{"compound": "W(110) (clean surface)", "system": "intact adsorbed (benzene)(1,3-cyclohexadiene)ruthenium, θ = 0.88 nm⁻²", "method": "r²SCAN on r²SCAN+rVV10 geometries", "remark": "partly dissociated, with a bond stretched by over 18%", "work function with the adsorbate present [eV]": 3.57}
{"compound": "m-hafnia", "system": "interstitial nickel, net magnetization 1 μB (q = -1), 0 μB (q = -2)", "method": "DFT (r2SCAN)", "remark": "one charge is never the lowest (negative U); such energies were too low in their lab check", "vertical photoionization energy for electron emission from charge state -2 [eV]": 2.09}